DFT results

At the HSE06 (partly with r2SCAN force constants) + T-matrix and Boltzmann transport level, a P-on-Si substitution (P_{Si}) in 4H-SiC (4H phase, silicon k position, q = +1, 1×10²⁶ defects/m³, orientation-averaged, no scattering by free electrons or holes) (remark: the same calculation in r2SCAN missed its lab check on dopants that give free carriers; the defect's scattering is probably a little low) shows a lattice thermal conductivity κL at 300 K including only the force-constant perturbation of the defect of 448 W m⁻¹ K⁻¹.